DFT results

Task: estimate the LDA result for CaCuSi (No. 194).
Answer: density 3.85 g/cm³ and states at Fermi level 0.87 per eV per atom

Q: What does r2SCAN+rVV10 give for Li2NaSb (No. 225)?
A: The density is 3.38 g/cm³, the energy above competing phases is -15 meV/atom and the cohesive energy is 2.49 eV/atom.

Q: What does r²SCAN give for Ba3F12Li4Sr (No. 229)?
A: The density is 5.12 g/cm³, the energy above competing phases is 16 meV/atom and the cohesive energy is 5.02 eV/atom.

Task: estimate the r2SCAN+rVV10 result for Br5GaSn2 (No. 14).
Answer: density 4.61 g/cm³, energy above competing phases 59 meV/atom and cohesive energy 2.89 eV/atom

Q: What does r²SCAN give for C3Ca2SSr (No. 4) (without spin polarization)?
A: The density is 3.01 g/cm³.

Q: What does r²SCAN give for LuRu2P2 (I4/mmm)?
A: The density is 9.64 g/cm³, the energy above competing phases is -11 meV/atom, the cohesive energy is 5.82 eV/atom and the states at Fermi level is 0.35 per eV per atom.

Task: estimate the r2SCAN+U result for I6MnPt (No. 149).
Answer: density 5.31 g/cm³

Task: estimate the r2SCAN+rVV10 result for NaCaAs (P4/nmm).
Answer: density 3.15 g/cm³, energy above competing phases 16 meV/atom and cohesive energy 3.16 eV/atom